| crystal | space group | functional | result |
|---|---|---|---|
| Ca2La3Ir2 intermetallic | No. 12 | r²SCAN | Vzz(Ca) 2.80 ×10²¹ V/m²; asymmetry parameter η of the Ca EFG tensor 0.49; absolute value of eQV_zz/h at the calcium nucleus 2.76 MHz; position of the highest-frequency peak in the calcium NQR spectrum 0.576 MHz |
| La3ZnAl | Cmcm | r²SCAN | Vzz(Zn) -0.70 ×10²¹ V/m²; asymmetry parameter η of the Zn EFG tensor 0.06; absolute value of eQV_zz/h at the zinc nucleus 2.08 MHz; position of the highest-frequency peak in the zinc NQR spectrum 0.622 MHz; Vzz(Al) -0.10 ×10²¹ V/m²; asymmetry parameter η of the Al EFG tensor 0.83 |